Computed values

Crystal & Symmetry & System & Theory & N(E) within ~0.2 eV of E$_F$ [states/eV per atom] & E$_{strain}$ [meV atom⁻¹] & ⟨σ$_∥$⟩ (tension positive) [GPa] \\
\hline
RuPd$_3$Ge$_4$ & Pm & +1% (001) biaxial strain & PBEsol & 0.367 & 2.009 & 2.097 \\